DFT results

## HCl-treated bixbyite In$_2$O$_3$(111) (bare before treatment, 6.8 HCl/nm² adsorbed), 1.78 nm² surface cell
r²SCAN+rVV10 results
remark: a rebuilt layer, which a real surface needn't reach; from a provisional projection
bond-averaged ICOHP before surface treatment for the retained back bonds to oxygen of a raised surface indium atom binding 3 added Cl: -4.16 eV
average ICOHP of the intact In–O back bonds after modification for a lifted surface In atom bonded to 3 added Cl: -3.83 eV

## Al(C$_2$H$_5$)$_3$ surface species on the mixed Al–Sc termination of Al$_3$Sc(111) with cyclopentadienyl (Cp) preadsorbed at an areal density of 2.5 nm⁻², surface cell area 2.03 nm²
RPBE//rev-vdW-DF2 results
remark: the same calculation in rev-vdW-DF2 missed its lab check on clean surfaces; the surface itself rearranges; the clean surface's cell may differ in width
adsorption energy penalty vs. the clean surface (positive = weaker binding): 0.76 eV

## short-circuited Mo(111)/Pca2_1-Hf$_{0.5}$Zr$_{0.5}$O$_2$(001)/Mo(111) heterostructure, 8 cation layers thick, ordered alloy, bcc Mo strained to match the film, abrupt interfaces, single domain, polarization referenced to cubic fluorite
PBEsol on r²SCAN+rVV10 geometries results
remark: the same calculation in r2SCAN+rVV10 missed its lab check; the electrode is strained by up to 6.3%; an electrode reconstructed; includes any change in the interface's bonding
change in electron Schottky barrier height on polarization reversal (P away from minus toward the electrode): -1.02 eV

## 4H-SiC, Ti$_{Si}$–N$_{C}$ center, 4H polytype, charge 0, spin 1/2, on the hexagonal site of C and the quasi-cubic site of Si, about Cs symmetry, nucleus: C with 3 Si at 1.83 to 1.85 Å and 1 Ti at 2.02 Å, 2.02 Å from the atom with the most spin, mean of 2 alike
PBEsol on HSE06 geometries results
A$_{iso}$(¹³C): -6.60 MHz
anisotropic ¹³C HFC A$_{aniso}$ (A∥ = A$_{iso}$ + 2A_aniso): 0.38 MHz
local spin population from Voronoi analysis: 0.005 electrons

## glassy ZrF$_4$, reaction Zr(C2H5)4* → Zr vacancy + Zr(C2H5)4(g) at a top Zr atom (originally bonded to 6 F), 1.39 nm² surface cell
ωB97M-V//r²SCAN+rVV10 results
remark: not checked against measurements; one site of one small amorphous model
desorption energy of the volatile etch product: 2.35 eV

## monoclinic HfO$_2$ (No. 14), Rh$_{i}$, lowest-energy structure taken separately for each charge
DFT-r2SCAN results
remark: not checked against measurements
trace of the relaxation volume tensor for q = +2, E$_F$ at the VBM: 8.9 Å3
relaxation volume in charge state +2 with the Fermi level at the conduction band minimum: 10.6 Å3

## amorphous In-Zn-O with In:Zn = 1:2, O atom (bonded to 1 In and 3 Zn; 2.63 Å from the defect) at interstitial H (charge +1; as a hydroxyl; nearest metals Zn at 2.4 Å, Zn at 2.5 Å, Zn at 2.6 Å, Zn at 2.7 Å and In at 2.7 Å)
DFT-r2SCAN results
remark: not checked against measurements; a learned potential made the glass; without the cell's charged background, about 0.2 eV higher per unit of positive charge; with the core hole its sign may differ
O 1s BE shift (initial state only) vs. mean O BE of the defect-free film: 0.15 eV
initial-state chemical shift of the O 1s XPS binding energy from the same atom's defect-free value: 0.18 eV

## B₁/h-BN monolayer (single adatom)
r²SCAN+rVV10 results
remark: this method missed its lab check on barriers
E$_d$ (hopping, easiest direction): 0.298 eV

## ZnO (P63mc) with Hf on 6.25% of the Zn sites (2.6×10²¹ cm⁻³), periodic array of neutral dopants, at the undoped r2SCAN lattice, site symmetry 3m, no spin-orbit coupling
HSE06 on r²SCAN geometries results
remark: not checked against measurements; another form is close in energy, and other methods may prefer it; the Fermi level is uncertain
Fermi level relative to the conduction band minimum: 2.415 eV

## MgO, Pd$_{Mg}$, charge +1, spin 1/2, about D4h symmetry, nucleus: Mg with 6 O at 2.07 to 2.15 Å, 3.01 Å from the atom with the most spin, mean of 8 alike
DFT-HSE06 results
remark: the isotropic part lacks core polarization
isotropic HFCC of magnesium-25: 0.58 MHz
anisotropic ²⁵Mg hyperfine coupling constant b (A∥ = a + 2b): -0.12 MHz

## AlEt3 adsorbed on fluorinated bixbyite Y2O3(111), with 3.1 bridging F per nm², molecular adsorption, coverage 0.52 nm⁻²
r²SCAN+rVV10 results
remark: not checked against measurements; counts from the monomer, though the vapour can be largely dimers
adsorption energy (negative if bound): -2.73 eV

## fluorinated anatase TiO$_2$(101) carrying 5.2 on-top (terminal) and 5.2 bridging F per square nanometre, etch step *TiF2 + HF(g) → *TiF2-F + H (on 1 O) (HF splitting its H-F bond), 1.16 nm² surface cell
r²SCAN+rVV10 results
remark: charges from the smooth valence density
total Bader charge of the gas-derived atoms at the transition state: 0.00 e
total QTAIM charge of the gas-derived atoms with the reaction products adsorbed: 0.11 e